Simulation summary

## Ti-doped InP (F-43m, 6.1×10²⁰ cm⁻³, 3.12% of In sites substituted), periodic array of neutral dopants, undoped r2SCAN+rVV10 lattice, site symmetry -42m, no SOC
TASK on r²SCAN geometries results
remark: not checked against measurements; another form is close in energy, and other methods may prefer it
theoretical mean energy of the second-lowest majority-spin Ti d level in the gap (above the valence band edge): 1.52 eV
theoretical bottom of the second-lowest majority-spin Ti d level in the gap (above the valence band edge): 1.48 eV
theoretical top of the second-lowest majority-spin Ti d level in the gap (above the valence band edge): 1.55 eV
filling of the second-lowest majority-spin Ti d level in the gap: 0.0 %
share on Ti of the second-lowest majority-spin Ti d level in the gap: 79 %